Be3Bi2P4 (C2/m) by r²SCAN+rVV10 => V/N 20.0 Å^3/atom
MgMnScO4 (P43) by r²SCAN+U => V/N 11.3 Å^3/atom
Na2Li4Mg2O5 (P42/mnm) by r²SCAN+U => V/N 10.9 Å^3/atom
W2O5 (P2/m) by r²SCAN+U => V/N 13.4 Å^3/atom
Cr5PdGa6 (Immm) by r2SCAN => V/N 14.7 Å^3/atom
W2P5 (Pnma), no spin by r²SCAN+rVV10 => V/N 14.9 Å^3/atom
Cu2Au2TiO4 (P21/m) by r²SCAN+U => V/N 12.2 Å^3/atom
AcMnN2 (I-42d) by r2SCAN => V/N 15.0 Å^3/atom
Au2AgGa (Pmc21) by r2SCAN => V/N 17.8 Å^3/atom
Sn4SeS3 (R3) by r²SCAN+rVV10 => V/N 26.2 Å^3/atom
Ge4Te3S (R3m) by vdW-DF-cx => V/N 25.6 Å^3/atom
SnSi3 (Cmmm) by r2SCAN => V/N 22.7 Å^3/atom